SrV4O9 (#85) by r2SCANh => calculated smallest valence-to-conduction band separation at the same k-point 3.17 eV, crystal density 3.91 g/cc, formation energy with respect to competing phases 4 meV/atom
PdAl7W12O48 (P1) by DFT-r2SCAN => enthalpy of formation -2.47 eV/atom
Ti4InC2 (#63) by DFT-r2SCAN => crystal density 5.65 g/cc, formation energy with respect to competing phases 125 meV/atom, atomisation energy per atom 5.85 eV/atom, D(E_F) 0.54 per eV per atom
LiSr2ReN4 (P21/m) by DFT-r2SCAN => enthalpy of formation -1.02 eV/atom